Calculated properties

Within DLPNO-CCSD(T)/CBS//B3LYP-D4 plus ωB97M-V/SMD solvation, the aqueous cleavage of the Si-Si bond of Si(OH)3-SiH3 (a cluster model of silicon) by F⁻ (4 further explicit waters, etchant at 1 mol/L, associative path) (remark: this method missed its lab check) is found to have a G_rel of the reactant complex (RC) at 25 °C, with the infinitely separated reactants set to zero of 12.8 kJ/mol, a G_rel of the 1st TS (forming Si–F bond, 25 °C, zero at separated reactants) of 44.6 kJ/mol, a free energy of intermediate 1 (adduct) at 25 °C with respect to the separated reactants of 24.5 kJ/mol, a free energy of the second transition state (Si–Si bond breaking) with respect to the isolated reactants at 25 °C of 49.9 kJ/mol, a Gibbs free energy change at 25 °C from the separated reactants to the second intermediate, with the bond broken and a new group bonded to the central atom of 20.6 kJ/mol and a relative Gibbs energy of the third transition state (hydrogen transfer, 25 °C, separated reactants = 0) of 21.8 kJ/mol.